Computed values

TPSS run on Li2ClBr(110) (P4/mmm, No. 123), 10.7 Å film finished: computed E_g^dir = 5.648 eV
PBEsol run on IrPdSi2(010) (Pmn21, No. 31), 10.8 Å film finished: electron work function = 4.98 eV